Simulation summary

| compound | space group | functional | stabilization energy of the best altermagnetic state over the best non-altermagnetic state [meV per magnetic atom] |
|---|---|---|---|
| Sr3V5O12 | Ia-3d | r2SCAN+U | -25.4 |
| FeGeO3(OH) | Cc | r2SCAN meta-GGA | -2.1 |
| CoV2O5 | C2/c | r2SCAN+U | -17.2 |
| Na2CrCl4 | P21/c | r2SCAN+U | -2.2 |
| BiBeRuO5 | P-1 | r2SCAN meta-GGA | 0.0 |
| MnOF | Pmn21 | r2SCAN+U | -145.5 |
| SnV3O9 | Cc | r2SCAN+U | -3.2 |